CaMgGe in F-43m by PET-OMat-S (machine-learned potential) => volume 26 Å³ per atom
ordered Mg0.5Zn0.5O in I4_1/amd by vdW-DF3-opt1 => volume 10 Å³ per atom
ZnVF6 in P312 by MACE-MPA-0 (machine-learned potential) => bulk modulus 51 GPa
CaLaPtCu in Amm2 by GGA-PBEsol => bulk modulus 63 GPa
CdMnP in P4/nmm by SOGGA => net moment 0.1 μB per atom
YPdSn in P-62m by GGA-PBEsol => density of states within about 0.2 eV of the Fermi level 0.358 states/eV per atom, shear modulus (Hill average) 46.04 GPa, Young's modulus (Hill average) 120.7 GPa, elastic constant C11 170.2 GPa, elastic constant C12 62.90 GPa, elastic constant C13 91.35 GPa
Ca3Nb2O8 in C2/m by N12 => volume 14 Å³ per atom
ordered Ge0.75Sn0.25 in P3m1 by r²SCAN => volume 26 Å³ per atom
CuS in P6_3mc by GGA-PBEsol => density of states within about 0.4 eV of the Fermi level 0.757 states/eV per atom
CaScZn4 in F-43m, on the lattice of CaYZn4 by DFT-LDA => density of states within about 0.2 eV of the Fermi level 0.506 states/eV per atom
Sc5AgS8 in F-43m by r²SCAN => volume 22 Å³ per atom
TaPt in Cmcm by HSE (remark: doubtful: it includes the strain energy of another functional's geometry) => energy relative to the P4/mmm structure 71.02 meV/atom